According to r2SCAN+rVV10 with HSE06 band edges, HfSe₃ (001) [P2₁/m] covered by BiOF (001) [P4/nmm] has a valence band discontinuity ΔEv (positive if higher in BiOF) of -1.56 eV.
At the r2SCAN+rVV10 with HSE06 band edges level, P63/mmc WS2(0001) on R-3m B6O(0001) shows a valence band discontinuity ΔEv (positive if higher in WS₂) of 2.07 eV and a conduction band discontinuity ΔEc (positive if higher in WS₂) of 0.77 eV.
According to r2SCAN+rVV10 with HSE06 band edges, CaSe (100) [Fm-3m] covered by GeO₂ (100) [P4₂/mnm] has a valence band discontinuity ΔEv (positive if higher in GeO₂) of -3.46 eV and a conduction band discontinuity ΔEc (positive if higher in GeO₂) of -2.56 eV.
According to r2SCAN+rVV10 with HSE06 band edges, MgO (100) [Fm-3m] covered by Si₃N₄ (10-10) [P6₃/m] has a valence band discontinuity ΔEv (positive if higher in Si₃N₄) of 1.80 eV and a conduction band discontinuity ΔEc (positive if higher in Si₃N₄) of 0.90 eV.
At the r2SCAN+rVV10 with HSE06 band edges level, SeO₂ (100) [P4₂/mbc] covered by RbLuO₂ (10-11) [R-3m] shows a valence band discontinuity ΔEv (positive if higher in RbLuO₂) of 1.27 eV and a conduction band discontinuity ΔEc (positive if higher in RbLuO₂) of 1.42 eV.
According to r2SCAN+rVV10 with HSE06 band edges, InP (110) [F-43m] covered by MgF₂ (110) [P4₂/mnm] has a valence band discontinuity ΔEv (positive if higher in MgF₂) of -6.01 eV and a conduction band discontinuity ΔEc (positive if higher in MgF₂) of 2.24 eV.
At the r2SCAN+rVV10 with HSE06 band edges level, Li₂O (111) [Fm-3m] covered by GeS (100) [Pnma] shows a valence band discontinuity ΔEv (positive if higher in GeS) of 0.43 eV and a conduction band discontinuity ΔEc (positive if higher in GeS) of -4.55 eV.
At the r2SCAN+rVV10 with HSE06 band edges level, Fm-3m Mg2Sn(111) on Pnma SrCaGe(001) shows a valence band discontinuity ΔEv (positive if higher in Mg₂Sn) of 0.19 eV and a conduction band discontinuity ΔEc (positive if higher in Mg₂Sn) of -0.62 eV.
According to r2SCAN+rVV10 with dielectric-dependent hybrid r2SCAN band edges, AgInS₂ (110) [I-42d] covered by AlInAs₂ (100) [P-4m2] [zincblende (110)], fit 2 (remark: not checked against measurements) has a valence band discontinuity ΔEv (positive if higher in AlInAs₂) of 0.98 eV and a conduction band discontinuity ΔEc (positive if higher in AlInAs₂) of 0.81 eV.
At the r2SCAN+rVV10 with HSE06 band edges level, Bi₂O₂Se (103) [I4/mmm] covered by CuBr (110) [F-43m] shows a valence band discontinuity ΔEv (positive if higher in CuBr) of 0.56 eV.
At the hybrid DFT (HSE06) level, AlInP₂ (100) [P-4m2] [zincblende (110)] covered by GaP (110) [F-43m] (remark: not checked against measurements) shows a valence band discontinuity ΔEv (positive if higher in GaP) of 0.07 eV and a conduction band discontinuity ΔEc (positive if higher in GaP) of 0.10 eV.
At the r2SCAN+rVV10 with HSE06 band edges level, Zr₃GeO₈ (101) [I-42m] covered by LiNbO₂ (0001) [P6₃/mmc] shows a valence band discontinuity ΔEv (positive if higher in LiNbO₂) of 3.50 eV and a conduction band discontinuity ΔEc (positive if higher in LiNbO₂) of 0.14 eV.
At the r2SCAN+rVV10 with HSE06 band edges level, MnS (100) [Fm-3m] covered by ScAlN₂ (010) [Pmc2₁] [wurtzite (10-10)] shows a valence band discontinuity ΔEv (positive if higher in ScAlN₂) of -0.50 eV and a conduction band discontinuity ΔEc (positive if higher in ScAlN₂) of 0.89 eV.
At the hybrid DFT (HSE06) level, Ga₂AsP (100) [P-4m2] [zincblende (110)] covered by AlAs (110) [F-43m], fit 3 (remark: this method missed its lab check) shows a valence band discontinuity ΔEv (positive if higher in AlAs) of -0.29 eV and a conduction band discontinuity ΔEc (positive if higher in AlAs) of -0.08 eV.
According to r2SCAN+rVV10 with HSE06 band edges, F-43m ZnSe(110) on P-4m2 AlInP2(100) [zincblende (110)], fit 3 (remark: this method missed its lab check) has a valence band discontinuity ΔEv (positive if higher in ZnSe) of -0.42 eV and a conduction band discontinuity ΔEc (positive if higher in ZnSe) of -0.27 eV.
At the r2SCAN+rVV10 with HSE06 band edges level, CaH₂ (001) [Pnma] covered by As₂Te₃ (001) [C2/m] shows a valence band discontinuity ΔEv (positive if higher in As₂Te₃) of 1.13 eV and a conduction band discontinuity ΔEc (positive if higher in As₂Te₃) of -2.33 eV.